Simulation summary

optB88-vdW gives Cs2H2SSe [Pm, No. 6] (remark: doubtful: it relaxed to a cell whose proportions differ from the given one's by over 8%) a volume of 30.6 Å³ per atom.
r2SCAN gives Ge2Si [I-4m2, No. 119] (remark: doubtful: two programs disagree under PBEsol) a lattice thermal conductivity in the c direction at room temperature of 47.53 W/m·K.